First-principles data

Q: What does PBEsol give for Ru substituting for Pb in PbO2 (Pnma) (1 in 8)?
A: The density of electronic states g(E) within roughly 0.4 eV on either side of the Fermi level is 0.171 states/eV per atom.

Task: estimate the PET-OMat-S (machine-learned potential) result for YB<sub>2</sub>C (Pbam, No. 55).
Answer: lowest q = 0 optical phonon frequency ν<sub>opt</sub> (minus sign if imaginary) 150.6 cm^-1

Q: What does r2SCAN give for a neutral Lu vacancy in LuPtSn (P31m) (27-atom cell)?
A: The mean outward relaxation of the nearest neighbours around the defect is -0.002 Å and the maximum host-atom displacement is 0.157 Å.

Task: estimate the PBEsol result for the (100) surface of Zn2In3 (P4/mbm) (3.6 Å film).
Answer: surface formation energy 0.68 J/m^2